Computed values

Crystal & System & Theory & Remark & Quadrupole coupling C_Q of ¹⁷O [MHz] \\
\hline
a-InGaZnO$_{4}$ (cooling rate 3 K/ps) & O atom (bonded to 1 In, 2 Ga and 1 Zn at 1.82 to 2.40 Å), melt-quench model no. 2, without defects & HSE06 on r²SCAN geometries & such values missed their lab check; a learned potential made the glass & 3.70 \\